DFT results

## a-SiO$_{2}$ (4.1 OH/nm²), reaction O-H* + O-Mg(EtCp)* → (O)2Mg* + EtCpH (later ligand exchange; following O-H* + Mg(EtCp)2 → O-Mg(EtCp)* + EtCpH; the grafted Mg is bonded to one O and one OH of the surface), periodic cell with a 1.45 nm² cross section
r2SCAN+rVV10 results
remark: one patch of a glass that a learned potential made
saddle-point distance R(H···C) of the bond formed in the reaction: 1.37 Å
TS bond length of the scissile O-H bond: 1.28 Å
Mg-C distance at the transition state (a bond that the reaction breaks, shortest of 5): 2.29 Å
Mg-C distance at the transition state (a bond that the reaction breaks, longest of 5): 2.66 Å
lower bound on the magnitude of the unstable-mode frequency at the transition state: 1074 1/cm